compound, symmetry, case, method, remark, result
ZrSi2, "Cmcm, orthorhombic", "V_Zr–S complex, S with 2 Si and 5 Zr neighbors, host Si shifted off the regular lattice positions", DFT (r2SCAN), not checked against measurements, ZPE-uncorrected E_bind(S_i–vacancy) with attraction taken as positive 2.38 eV; ZPE-corrected binding energy of interstitial sulfur to the vacancy (positive for attraction) 2.38 eV
Ti2N, "P42/mnm, tetragonal", "V_Ti–S complex, S adjacent to 5 Ti and 4 N", r²SCAN+rVV10 on rescaled r²SCAN geometries, "not checked against measurements; the lowest interstitial has a host atom off its site, which may take a high barrier to reach; in the undisturbed crystal it would dissolve less, bind to vacancies more strongly and perhaps move faster", "ZPE-uncorrected E_bind(S_i–vacancy) with attraction taken as positive 1.44 eV; S–vacancy binding energy (relative to interstitial S, positive for attraction, with r2SCAN ZPE correction) 1.46 eV"